Calculated properties

alumotantite (aluminum tantalate) by HSE06, of the electrons alone, at long wavelengths → linear birefringence 0.091, refractive index 2.060
K3ScSi2O7 (P63/mmc, No. 194) by PBE0, of the electrons alone, at long wavelengths → linear birefringence 0.017, refractive index 1.628
MgMo2O7 (magnesium dimolybdate) (Pa-3, No. 205) by r2SCAN+U, of the electrons alone, at long wavelengths → linear birefringence 0.000, refractive index 1.656
Cu2ZnSiTe3S (Cm, No. 8) by r2SCANh, of the electrons alone, at long wavelengths → linear birefringence 0.156, refractive index 2.943
Li3CuNb4O12 (P1) by r2SCAN, of the electrons alone, at long wavelengths → linear birefringence 0.153, refractive index 2.411
Sr4Ti5Si4O22 (C2/m, No. 12) by r2SCANh, of the electrons alone, at long wavelengths → linear birefringence 0.169, refractive index 1.948
LaAgO2 (R-3m, No. 166) by r2SCANh, of the electrons alone, at long wavelengths → linear birefringence 0.059, refractive index 2.056
SrIn2P2 (P63/mmc, No. 194) by HSE06, of the electrons alone, at long wavelengths → linear birefringence 0.103, refractive index 3.105
Cs2Ba(TeO3)2 (R-3m, No. 166) by r2SCAN, of the electrons alone, at long wavelengths → linear birefringence 0.111, refractive index 1.737
Cs2SnP2 (Ibam, No. 72) by HSEsol, of the electrons alone, at long wavelengths → linear birefringence 0.466, refractive index 2.294
KBaCoF6 (F-43m) by r2SCAN+U, of the electrons alone, at long wavelengths → linear birefringence 0.000, refractive index 1.550
1:2 ordered perovskite barium magnesium niobate by r2SCAN, of the electrons alone, at long wavelengths → linear birefringence 0.033, refractive index 2.119
NaFe2Mo3O12 (P-1, No. 2) by HSE06, on the structure from r2SCAN+U, of the electrons alone, at long wavelengths → linear birefringence 0.131, refractive index 1.931
NaScSnO4 (Pmc21, No. 26) by HSEsol, of the electrons alone, at long wavelengths → linear birefringence 0.112, refractive index 1.893
TlSmTe2 (R-3m) by r2SCANh, of the electrons alone, at long wavelengths → linear birefringence 0.044, refractive index 2.890
SnV4O12 (C2, No. 5) by r2SCAN, of the electrons alone, at long wavelengths → linear birefringence 0.226, refractive index 1.945